DFT results

Within PBEsol on rescaled r²SCAN geometries, the O-P pair (interstitial O and P on Cu's site) in Cu (space group Fm-3m) (108-site supercell, 3.98 Å apart, sharing 1 host neighbour, O beside 6 Cu) (remark: not checked against measurements; may not be converged with the k-mesh) is found to have a pair binding energy (positive when binding is favorable) of -0.006 eV.